Computed values

According to DFT (r2SCAN), orthorhombic perovskite scandium orthoaluminate has a static k value of 18.2.
According to r2SCAN+U, K2CoO2 (P21/c) (at 300 K) has a κ_ph ∥ a of 1.4 W/m-K, a lattice thermal conductivity κ_l in the b direction of 1.4 W/m-K and a lattice thermal conductivity κ_l in the c direction of 1.4 W/m-K.